Computed values

When V₃Cr₄ [R3m, No. 160] is calculated with HISS, the density of states within about 0.2 eV of the Fermi level is 0.516 states/eV per atom.
We ran PBEsol+D3(BJ) on an atomically thin sheet of In₂Ga₂SSe₃ [Pm, No. 6] (1 layer) (remark: doubtful) and found that its ionization potential is 5.85 eV.
When the (110) facet of YAgCuIn [F4̄3m, No. 216] (7.1 Å film) is calculated with PBEsol, the density of states within about 0.2 eV of the Fermi level is 0.657 states/eV per atom.
When the (112̄0) facet of InGa₄PAs₄ [R3m, No. 160] (4.0 Å film) is calculated with PBEsol, the electron affinity is 3.73 eV.
When a sheet of ReSeTe [P-1] (2 layers) is calculated with rVV10, the hole mass (harmonic mean over directions) is 1.048 m_e.
We ran PET-MAD-S 1.6 (machine-learned potential) on TaAuAg [P4/nmm, No. 129] and found that its bulk modulus is 128 GPa.
We ran PBEsol on a zinc atom occupying an aluminum lattice site (Zn_Al) in LiHfPtAl [F4̄3m, No. 216] (1 in 8) and found that its lattice constant a is 6.263 Å, its mean distance from the doped site to its 8 nearest neighbours is 2.714 Å and its change in volume per atom is -0.031 %.
We ran HSE06 on the (112̄0) facet of IrCo₂Ni [P6̄m2, No. 187] (5.2 Å film) and found that its work function is 4.38 eV.
When ZrBr₂I₂ [P1̄, No. 2] is calculated with HSE06+D3(BJ), the computed widest gap near the Fermi level is 2.873 eV and the computed gap between filled and empty levels is 2.873 eV.
We ran HSE06+D3 on an atomically thin sheet of Cu₂SnCl₆ [R3̄, No. 148] (1 layer) and found that its electron affinity is 4.52 eV.
We ran vdW-DF on a neutral Y vacancy (next to 2 Pt and 14 Zn) in Y3Pt2Zn9 [C2/m] (28-atom cell) and found that its density of states within about 0.4 eV of the Fermi level is 0.471 states/eV per atom.
We ran vdW-DF3-opt1 on MoPd₂ [Cmcm, No. 63] (remark: doubtful: it includes the strain energy of another functional's geometry) and found that its formation energy is -0.13 eV/atom.